Calculated properties

## TlSe-type InGaSe₂
r2SCAN+rVV10 results
average net Bader charge per In atom: 0.63 e
average net Bader charge per Ga atom: 1.06 e
average net Bader charge per Se atom: -0.85 e

## C6H8BrNO (P21/c)
r2SCAN+rVV10 results
average net Bader charge per C atom: 0.12 e
average net Bader charge per H atom: 0.30 e
average net Bader charge per O atom: -1.22 e
average net Bader charge per N atom: -1.19 e
average net Bader charge per Br atom: -0.73 e

## Au1 Ca1 In1 (P6₃/mmc)
r2SCAN results
average net Bader charge per Ca atom: 1.40 e
average net Bader charge per Au atom: -1.39 e
average net Bader charge per In atom: -0.01 e

## Ga4 Ru3 Sc1 (Pmma)
r2SCAN results
average net Bader charge per Sc atom: 1.48 e
average net Bader charge per Ru atom: -0.78 e
average net Bader charge per Ga atom: 0.21 e

## Mg4Rh2SnSi (P-6m2)
r2SCAN results
average net Bader charge per Mg atom: 1.53 e
average net Bader charge per Rh atom: -2.61 e
average net Bader charge per Sn atom: -0.34 e
average net Bader charge per Si atom: -0.55 e

## NaLiAlTi(PO4)3 (C2)
r2SCAN results
average net Bader charge per Na atom: 0.91 e
average net Bader charge per Li atom: 0.92 e
average net Bader charge per Al atom: 2.63 e
average net Bader charge per Ti atom: 2.47 e
average net Bader charge per P atom: 3.91 e
average net Bader charge per O atom: -1.56 e

## Ba1 Mg2 Zn2 (I4/mmm)
r2SCAN results
average net Bader charge per Ba atom: 1.17 e
average net Bader charge per Mg atom: 1.12 e
average net Bader charge per Zn atom: -1.70 e

## Bi3 Na1 O10 V2 (P1)
r2SCAN results
average net Bader charge per Na atom: 0.90 e
average net Bader charge per Bi atom: 2.01 e
average net Bader charge per V atom: 2.24 e
average net Bader charge per O atom: -1.14 e

## Ca2 Ga3 Mg1 Zn4 (P4̄m2)
r2SCAN results
average net Bader charge per Ca atom: 1.39 e
average net Bader charge per Mg atom: 1.45 e
average net Bader charge per Zn atom: -0.58 e
average net Bader charge per Ga atom: -0.64 e

## Mg1 Se8 V4 (C2/m)
r2SCAN results
average net Bader charge per Mg atom: 1.68 e
average net Bader charge per V atom: 1.40 e
average net Bader charge per Se atom: -0.91 e

## Ag1 O6 Se1 Te1 (P3̄1c)
r2SCAN results
average net Bader charge per Ag atom: 0.87 e
average net Bader charge per Te atom: 3.32 e
average net Bader charge per Se atom: 2.18 e
average net Bader charge per O atom: -1.06 e

## Ag2 Au2 Zn7 (C2/m)
r2SCAN results
average net Bader charge per Ag atom: -0.25 e
average net Bader charge per Au atom: -0.84 e
average net Bader charge per Zn atom: 0.31 e